Simulation summary

## LaSc2In3 [P4/mmm]
rMS-RPBEl results
average DOS within approximately ±0.2 eV of the Fermi level: 0.622 states/eV per atom

## CNbZr2 [Cmcm], +3% isotropic strain within the (010) plane
GGA-PBEsol results
average DOS within approximately ±0.2 eV of the Fermi level: 0.978 states/eV per atom
E_strained − E_unstrained: 25.83 meV atom⁻¹
average in-plane normal stress (+ tensile, − compressive): 7.840 GPa